| crystal | symmetry | system | theory | remark | result |
|---|---|---|---|---|---|
| Al$_2$GaN$_3$ | P$\bar{3}$m1 | neutral native N interstitial (N$_{i}$), 24-atom supercell, elemental reference states | LDA | - | defect formation enthalpy ΔH$_f$ 4.77 eV |
| CrB-type nickel monoboride | - | (001) surface, thickness t = 5.9 Å | PBE | doubtful: it includes the strain energy of another functional's geometry | surface energy 2.60 J m⁻² |